DFT results

CaCoNiSi2 [P42/mmc] / TASK / density of states N(E) averaged over approximately EF ± 0.4 eV 0.590 states/eV per atom
orthorhombic Sc3HfCo4 [Pmmm, No. 47], without spin polarization / r²SCAN / density of states N(E) averaged over approximately EF ± 0.4 eV 0.661 states/eV per atom